Al_Ga in Ga₆Ge₅ in R3̄c (1 in 36) was studied in HSE06 hybrid DFT (remark: doubtful: it includes the strain energy of another functional's geometry), where its substitution energy E_sub equals -0.1 eV.

B_C (site 1 of 2) in Hf₅C₄O in C2/m (1 in 12) was studied in r2SCAN meta-GGA, where its substitution energy E_sub equals 1.1 eV.

Ag_Ir (site 2 of 3) in V₃Ir₅ in Amm2 (1 in 20) was studied in PET-OMAD-S (machine-learned potential), where its substitution energy E_sub equals 1.8 eV.

Within r2SCAN+rVV10, Ni_Cu in ZrCuGe in P4/nmm (1 in 8) is found to have a substitution energy E_sub of -0.4 eV.

Within r2SCAN+SOC, Si_Al in Ca₂AlGeP in P1̄ (1 in 6) (remark: doubtful: it includes the strain energy of another functional's geometry) is found to have a substitution energy E_sub of 1.0 eV.

Ge_As (site 2 of 2) in Ga₃As₂Sb in P31m (1 in 12) was studied in PBEsol+D3(BJ) (remark: doubtful: it includes the strain energy of another functional's geometry), where its substitution energy E_sub equals 0.8 eV.

Within HSE06 hybrid DFT, C_As in Cd₂Ge₂P₃As in C2 (1 in 4) (remark: doubtful: it includes the strain energy of another functional's geometry) is found to have a substitution energy E_sub of 3.5 eV.

Within r2SCAN+rVV10, Al_Zn (site 2 of 5) in Y₂AuZn₇ in C222 (1 in 21) is found to have a substitution energy E_sub of -0.3 eV.

Sb substituting for Se in K5CoSeO2 in P4/mmm (1 in 4) was studied in HSE06 hybrid DFT (remark: doubtful: it includes the strain energy of another functional's geometry), where its substitution energy E_sub equals 2.9 eV.

W substituting for Hf in Hf2InN in P63/mmc (1 in 16) was studied in r2SCAN meta-GGA, where its substitution energy E_sub equals 2.8 eV.

Within DFT (PBEsol), Sr_Ba in Ba₂TiRuO₆ in I4/mmm (1 in 6) is found to have a substitution energy E_sub of -0.1 eV.

Within MACE-MPA-0 (machine-learned potential), Na substituting for Sr in SrIrGe2 in C2/c (1 in 8) is found to have a substitution energy E_sub of 1.6 eV.

Within PET-OMAD-S (machine-learned potential), Sb_Te in Sc₂GeTe in R3̄m (1 in 7) is found to have a substitution energy E_sub of 1.2 eV.

Within SevenNet-l3i5 (machine-learned potential), Ag_Rh (5-fold site) in La₂MnRh₃Sb₄ in C222 (1 in 9) is found to have a substitution energy E_sub of 1.1 eV.

Cd_Nb (5-fold site) in γ-Nb₄N₃ (1 in 20) was studied in SevenNet-0 (machine-learned potential), where its substitution energy E_sub equals 3.3 eV.

Sn_Ga in Mo₂Ga₂C in P6₃/mmc (1 in 16) was studied in r2SCAN meta-GGA, where its substitution energy E_sub equals 0.3 eV.

Al_Si in ε-FeSi-type NiSi (1 in 16) was studied in r2SCAN meta-GGA, where its substitution energy E_sub equals -1.1 eV.

Within BLYP, F_O (site 2 of 3) in Ru₂O₅ in C2/c (1 in 20) (remark: doubtful: it includes the strain energy of another functional's geometry) is found to have a substitution energy E_sub of -1.3 eV.

Within vdW-DF3-opt1, Zn_Rh in L12 TiRh₃ (1 in 24) (remark: doubtful: it includes the strain energy of another functional's geometry) is found to have a substitution energy E_sub of 0.0 eV.

Within GAM, Re_Bi in MgBi₂O₆ in P4₂/mnm (1 in 8) (remark: doubtful: it includes the strain energy of another functional's geometry) is found to have a substitution energy E_sub of -2.8 eV.

Within r2SCAN+SOC, P_C (next to 3 Ta and 3 Ti) in Ti₂TaAlC₂ in P3̄m1 (1 in 16) (remark: doubtful) is found to have a substitution energy E_sub of 2.0 eV.

Within DFT-LDA, Bi_Te in HfSTe in P3̄m1 (1 in 8) (remark: doubtful: it includes the strain energy of another functional's geometry) is found to have a substitution energy E_sub of 1.4 eV.

Within DFT-LDA, In substituting for Hg in Cu2HgSiS4 in Pmn21 (1 in 4) (remark: doubtful: it includes the strain energy of another functional's geometry) is found to have a substitution energy E_sub of 0.1 eV.

Within r2SCAN meta-GGA, As_P in Pa₃P₄ in I4̄3d (1 in 16) is found to have a substitution energy E_sub of 0.4 eV.

Within MACE-MPA-0 (machine-learned potential), In_Sb in Ba₆PtSb₂ in P31m (1 in 6) is found to have a substitution energy E_sub of 1.8 eV.

Within HSE06 hybrid DFT, S_O (3-fold site) in antarcticite (CaH₁₂O₆Cl₂) (1 in 12) is found to have a substitution energy E_sub of 3.3 eV.

Within r2SCAN meta-GGA, As_Te in Pb₇S₆Te in R3̄m (1 in 4) is found to have a substitution energy E_sub of 1.3 eV.

Fe_Ag in Ag₂CdGeS₄ in Pmn2₁ (1 in 8) was studied in MACE-MPA-0+D3(BJ) (machine-learned potential), where its substitution energy E_sub equals 0.1 eV.

Zr_Ti in NiCr₂TiO₆ in R3 (1 in 4) was studied in HSE06 hybrid DFT, where its substitution energy E_sub equals -0.4 eV.

Within DFT (PBEsol), Sb_Zn in MgCd₂ZnTe₄ in Pm (1 in 4) (remark: doubtful) is found to have a substitution energy E_sub of 2.1 eV.

Within DFT-LDA, P_Se (site 2 of 2) in Sc₄BiAsSe₂ in P2/m (1 in 8) (remark: doubtful: it includes the strain energy of another functional's geometry) is found to have a substitution energy E_sub of 0.0 eV.

Within DFT (PBEsol), Hg_Al (site 2 of 6) in AgCu₃Al₆ in P3m1 (1 in 18) is found to have a substitution energy E_sub of 0.2 eV.